PBEsol on r²SCAN geometries predicts that the model's 2 W atoms bonded to eight W and two O in the electrode in a stack of a-SiO2 between two W(110) contacts (1.8 extra O/nm²) (remark: atoms' shifts narrowly missed their lab check; one small model of the interface; the stack has a lower, rebuilt form) has a mean initial-state W 4f binding-energy shift (relative to the mean line inside the electrode) of 0.50 eV, a lowest initial-state W 4f binding-energy shift (relative to the mean line inside the electrode) of 0.36 eV and a highest initial-state W 4f binding-energy shift (relative to the mean line inside the electrode) of 0.64 eV.
PBEsol on r²SCAN geometries predicts that the model's 7 W atoms bonded to seven W and two O in the electrode in a stack of a-HfO2 between two W(110) contacts (6.2 extra O/nm²) (remark: atoms' shifts narrowly missed their lab check; one small model of the interface; the stack has a lower, rebuilt form) has a mean initial-state W 4f binding-energy shift (relative to the mean line inside the electrode) of 0.42 eV, a lowest initial-state W 4f binding-energy shift (relative to the mean line inside the electrode) of 0.27 eV and a highest initial-state W 4f binding-energy shift (relative to the mean line inside the electrode) of 0.68 eV.
PBEsol on r²SCAN geometries predicts that the model's 3 W atoms bonded to nine W and one O in the electrode in a stack of orthorhombic Hf0.5Zr0.5O2 between W(001) electrodes with 6.0 more O per nm² (remark: atoms' shifts narrowly missed their lab check; one small model of the interface; the stack has a lower, rebuilt form) has a mean initial-state W 4f binding-energy shift (relative to the mean line inside the electrode) of 0.18 eV, a lowest initial-state W 4f binding-energy shift (relative to the mean line inside the electrode) of 0.11 eV and a highest initial-state W 4f binding-energy shift (relative to the mean line inside the electrode) of 0.22 eV.
PBEsol on HSE06+D3(BJ) geometries gives the model's 16 W atoms bonded to six Se in the monolayer WSe2 in a stack of a-Al2O3-coated WSe2 monolayer (remark: atoms' shifts narrowly missed their lab check; one small model of the interface) a mean initial-state W 4f binding-energy shift (relative to the mean line inside the monolayer WSe2) of 0.00 eV, a lowest initial-state W 4f binding-energy shift (relative to the mean line inside the monolayer WSe2) of -0.02 eV and a highest initial-state W 4f binding-energy shift (relative to the mean line inside the monolayer WSe2) of 0.03 eV.